Within r2SCAN+rVV10, Ga2SeS [P-3m1, #164] is found to have a calculated energy band gap of 1.7 eV. Y2CSe [P63/mmc, #194] was studied in r2SCAN, where its heat of formation equals -1.4 eV atom⁻¹.